Computed values

ScRe (space group P4/nmm) | PBE | magnetic moment 0.00 μ_B/atom
ThRuB<sub>2</sub> (space group Pnma, #62) | PBE | magnetic moment 0.00 μ_B/atom